Q: What does LAK ΔSCF on r2SCAN geometries give for an O atom (of a hydroxyl; neighbours In at 2.15 Å (which has 6 O), In at 2.25 Å (6 O), In at 2.51 Å (6 O); H at 0.991 Å; 0.99 Å from the defect) at interstitial H (charge +1; as a hydroxyl; nearest metals In at 2.5 Å, In at 2.7 Å, Ga at 2.7 Å, Ga at 2.9 Å and In at 3.1 Å) in amorphous InGaZnO4 (remark: a learned potential made the glass; without the cell's charged background, about 0.2 eV higher per unit of positive charge)?
A: The core-level O 1s binding-energy shift (relative to its element's mean in the defect-free film) is 1.62 eV.

Task: estimate the r2SCAN result for a Ga atom (bonded to 4 O; 3.45 Å from the defect) at interstitial H (charge -1; as H on metal; nearest metals Zn at 1.6 Å, Zn at 1.7 Å, Ga at 2.3 Å, Zn at 2.8 Å and In at 3.1 Å) in a-In–Ga–Zn–O with cation ratio In:Ga:Zn = 1:3:6 (remark: not checked against measurements; a learned potential made the glass; usually not the lowest form at this charge; without the cell's charged background, about 0.2 eV higher per unit of positive charge; with the core hole its sign may differ).
Answer: initial-state Ga 1s binding-energy shift (relative to its element's mean in the defect-free film) 0.29 eV and initial-state Ga 1s binding-energy shift (relative to the same atom without the defect) -0.08 eV

Task: estimate the RPBE//r2SCAN+rVV10 result for the removal of one surface atom as ZrF4(g) on fluorinated monoclinic ZrO2(001), with 7.5 bridging F per nm², after adsorbing 3.7 HF per nm² (1.07 nm² cell) (remark: not checked against measurements; an upper bound).
Answer: removal energy (at the easiest site found, with any ligands taken from the surface) 2.19 eV

Task: estimate the RPBE//rev-vdW-DF2 result for the reaction Rh(CH3C(O)CHC(CH2)O)(acac)2* → Rh(acac)2* + CH3C(O)CHC(CH2)O* on Rh(111) (acac: acetylacetonate).
Answer: activation barrier from the adsorbed reactant 0.56 eV

Q: What does ωB97M-V/SMD//B3LYP-D4 with 12 explicit outer waters give for [In(C2H3O2)2(H2O)4]⁺ in aqueous solution (octahedral, singlet, ligand bound by 2 carboxyl O; ligand, in any protonation state: acetate)?
A: The total intrinsic atomic orbital charge on the outer waters is 0.35 e.

Q: What does CCSD(T)//ωB97X-D3(BJ) give for SiBr2⁻ formation by electron attachment to gas-phase SiHBr2 with loss of a neutral hydrogen atom (remark: not checked against measurements)?
A: The thermochemical threshold energy at 0 K is 0.56 eV.

Q: What does LAK on r2SCAN geometries give for an O atom (bonded to 4 In; 2.90 Å from the defect) at interstitial H (charge -1; as H on metal; nearest metals Zn at 1.7 Å, In at 1.9 Å, Zn at 2.5 Å, Zn at 3.2 Å and In at 3.3 Å) in a-In-Zn-O (cation ratio In:Zn = 1:1) (remark: such values missed their lab check; a learned potential made the glass; usually not the lowest form at this charge)?
A: The quadrupole coupling C_Q of ¹⁷O is 1.95 MHz.

Task: estimate the LAK result for interstitial H in a stack of amorphous SiO2 sandwiched between Ru(0001) electrodes, with an excess of 1.1 O per nm² (at interface 1, 9.7 Å from the electrode's outer plane, in amorphous SiO2, 10.5×10¹³ per cm²) (remark: one site in one model).
Answer: charge state at the electrode's Fermi level 1 e, number of Bader electrons that the electrode gains from the defect 0.54 and Bader charge of the H atom 0.68 e

Task: estimate the PBEsol on r2SCAN geometries result for vacancy-mediated migration of Ni in MoN (Pnma) (substituting for Mo, with an Mo vacancy partner, cell setting b < c < a) (remark: the same calculation in r2SCAN missed its lab check; the perfect host can distort, which makes this less sure).
Answer: activation energy of diffusion at a fixed vacancy concentration 2.19 eV

Q: What does LDA give for monoclinic (P21/c) ZrO2 with Sr on 6.25% of the cation sites and compensating vacancies on 3.12% of the O sites (stress-free, one quasi-random Zr30Sr2O62 cell) (remark: not checked against measurements)?
A: The mean optical permittivity is 5.15.

Task: estimate the ωB97M-V/SMD//B3LYP-D4 result for the second TS of aqueous Ga–O bond scission by the HF/H3O⁺ pair in Ga(OH)F(H2O)-OGa(OH)2(H2O) (a molecular model of Ga2O3) (3 further explicit waters, etchant at 1 mol/L, its parts already together, a path on which the metal first binds the new group; at this point: Ga-O breaks and H transfer).
Answer: Ga-O Wiberg bond order (bond to the leaving group) 0.18, intrinsic atomic orbital charge on the central Ga 1.41 e and intrinsic atomic orbital charge on the leaving O -0.70 e

Q: What does harmonic transition-state theory on r2SCAN+rVV10//rev-vdW-DF2 give for RuF5(a) + Al(a) → RuF4(a) + AlF(a) on RuAl(100) (Al-terminated) (remark: the same calculation in rev-vdW-DF2 missed its lab check on barriers; the saddle is only one stage's, and another may be higher; DFT didn't follow the whole path)?
A: The log10 of the forward rate constant in s⁻¹ (200 °C, per site at unit coverages) is 8.2, the log10 of the forward rate constant in s⁻¹ (300 °C, per site at unit coverages) is 9.0, the log10 of the forward rate constant in s⁻¹ (400 °C, per site at unit coverages) is 9.5 and the log10 of the backward rate constant in s⁻¹ (300 °C, per site at unit coverages) is -8.4.